Y5BiTe5(0 0 1) slab [C2/m, No. 12], outermost layer half a plane of Te, subsurface YTe
functional: r2SCAN+rVV10
work function: 3.86 eV

CaCu5-type YCo5(0001) slab, outermost layer YCo2, subsurface 3 Co
functional: DFT-r2SCAN
work function: 3.78 eV

La3Os2O10(0 0 1) slab [C2/m, No. 12], outermost layer Os, subsurface 2 O, O, O, 2 La, O, O, 2 O, Os and O
functional: DFT-r2SCAN
work function: 6.19 eV

YZn12(1 0 1) slab [I4/mmm, No. 139], outermost layer half a plane of Zn, subsurface YZn4
functional: DFT-r2SCAN
work function: 4.03 eV

Sc5Ir4Si10(1 0 0) slab [P4/mbm, No. 127], outermost layer Si, subsurface Ir and ScSi2
functional: DFT-r2SCAN
work function: 4.68 eV

Y2Pd2In [P4/mbm], (100) surface, ending in In over Pd
functional: DFT-r2SCAN
work function: 4.12 eV

Y4PTe3(2 0 1) slab [Cmmm, No. 65], outermost layer Y, subsurface Y2PTe3
functional: r2SCAN+rVV10
work function: 3.00 eV

SrIrIn5(1 0 1) slab [P4/mmm, No. 123], outermost layer Sr, subsurface In
functional: DFT-r2SCAN
work function: 2.52 eV

Hf2Co12P7(10-10) slab [P-6, No. 174], outermost layer Co, subsurface P and Hf
functional: DFT-r2SCAN
work function: 4.31 eV

LaMnCoSi2(1 0 3) slab [I-4m2, No. 119], outermost layer half a plane of Mn, subsurface Si
functional: DFT-r2SCAN
work function: 3.51 eV

Au2NbVS4(0001) slab [P-6m2, No. 187], outermost layer Au, subsurface S and Nb
functional: DFT-r2SCAN
work function: 5.70 eV

Mg2TiIr5B2(2 1 0) slab [P4/mbm, No. 127], outermost layer Mg, subsurface Ir2B2
functional: DFT-r2SCAN
work function: 4.23 eV

La5Sb3Br(10-10) slab [P63/mcm, No. 193], outermost layer LaSbBr, subsurface La
functional: r2SCAN+rVV10
work function: 2.91 eV

LaFe2Al8(1 1 0) slab [Pbam, No. 55], outermost layer 2 Al (out of 3 Al), subsurface Al
functional: DFT-r2SCAN
work function: 3.94 eV

Nb2CrB2(1 1 0) slab [P4/mbm, No. 127], outermost layer half a plane of Nb, subsurface B
functional: DFT-r2SCAN
work function: 3.46 eV

Sc2InSe(0001) slab [P63/mmc, No. 194], outermost layer Sc, subsurface Se
functional: DFT-r2SCAN
work function: 3.85 eV

Ba2GaSn3(1 0 0) slab [Cm, No. 8], outermost layer Ba, subsurface Sn
functional: DFT-r2SCAN
work function: 1.58 eV

Al8Ge [I4/mmm], (100) surface, ending in half a plane of Al2Ge over 3 Al
functional: DFT-r2SCAN
work function: 4.23 eV

La3Ni(0 0 1) slab [Pnma, No. 62], outermost layer Ni, subsurface La
functional: DFT-r2SCAN
work function: 2.94 eV

Zr5GaSn3(0001) slab [P63/mcm, No. 193], outermost layer ZrGa (out of Zr2Ga), subsurface Zr3Sn3
functional: DFT-r2SCAN
work function: 3.59 eV

Bi2Ge3Te6(01-18) slab [R3m, No. 160], outermost layer Ge, subsurface Te
functional: r2SCAN+rVV10
work function: 4.59 eV

Hf2TiIr2In3(0 3 1) slab [Amm2, No. 38], outermost layer half a plane of In, subsurface In
functional: DFT-r2SCAN
work function: 4.06 eV

La2W2Si2C(1 0 0) slab [C2/m, No. 12], outermost layer La, subsurface C
functional: DFT-r2SCAN
work function: 2.08 eV

ordered Zr0.75Ti0.25Zn2(10-11) slab [R3m, No. 160], outermost layer Zn, subsurface Zr, 3 Zn, Zr, Zn and Ti
functional: DFT-r2SCAN
work function: 4.10 eV

TaRu3(1 1 0) slab [Pm-3m, No. 221], outermost layer TaRu, subsurface 2 Ru
functional: DFT-r2SCAN
work function: 4.27 eV

HfTaCr4(1 1 0) slab [F-43m, No. 216], outermost layer 2 Cr, subsurface HfTaCr2
functional: DFT-r2SCAN
work function: 4.04 eV

Zr2Cu2Si2AsP [P4mm], (100) surface, ending in ZrCuSiAs over ZrCuSiP
functional: DFT-r2SCAN
work function: 4.53 eV

ThRhSn(0001) slab [P-62m, No. 189], outermost layer Th3Rh, subsurface Rh2Sn3
functional: DFT-r2SCAN
work function: 3.32 eV

Zr2Cu(0 0 1) slab [I4/mmm, No. 139], outermost layer Zr, subsurface Cu
functional: DFT-r2SCAN
work function: 3.85 eV

Nb3SiC [Cmcm], (100) surface, ending in Nb3SiC over Nb3SiC
functional: DFT-r2SCAN
work function: 3.64 eV

Zr9Mo4B(10-10) slab [P63/mmc, No. 194], outermost layer half a plane of Zr, subsurface B
functional: DFT-r2SCAN
work function: 3.63 eV

cubic NpPd3(1 1 1) slab, outermost layer NpPd3, subsurface NpPd3
functional: DFT-r2SCAN
work function: 3.83 eV